Calculated properties

| Compound | Case | Method | Remark | Alloy formation energy referenced to the corresponding Bi3SbTe6 and Bi3SbSe6 sheets [meV atom⁻¹] |
|---|---|---|---|---|
| Bi3SbTe3Se3 | 2D form | DFT (PBE) | doubtful: it includes the strain energy of another functional's geometry | 11.14 |